Calculated properties

Task: estimate the GGA-PBEsol result for SiSe2 (Cc).
Answer: bulk modulus 20 GPa

Q: What does PET-OMAD-S (machine-learned potential) give for Li2MgZnAs2 (P-4m2)?
A: The bulk modulus is 39 GPa.

Q: What does HSE give for La2Ru2GeSi (P4mm)?
A: The bulk modulus is 70 GPa.

Task: estimate the MACE-MPA-0 (machine-learned potential) result for AgBi3O6 (P2/m).
Answer: bulk modulus 80 GPa

Task: estimate the HSE result for Gd3RbTl2S6 (C2/m).
Answer: bulk modulus 45 GPa

Q: What does SevenNet-0 (machine-learned potential) give for Pt2AgB (P-3m1)?
A: The bulk modulus is 100 GPa.

Q: What does GAM give for In2GaAl2Sb5 (R3m)?
A: The bulk modulus is 37 GPa.

Q: What does HSE give for LaRhSi (P4/nmm) (remark: doubtful: it relaxed to a cell whose proportions differ from the given one's by over 8%)?
A: The bulk modulus is 61 GPa.

Q: What does r²SCAN give for SrAl2Te2Se2 (Pnc2)?
A: The bulk modulus is 28 GPa.

Q: What does MACE-MPA-0 (machine-learned potential) give for NaSeO4 (P-1)?
A: The bulk modulus is 28 GPa.

Q: What does GGA-PBEsol give for NaCu3S2 (P-3m1)?
A: The bulk modulus is 25 GPa.

Task: estimate the DFT-LDA result for Na2AsPS4 (P1).
Answer: bulk modulus 24 GPa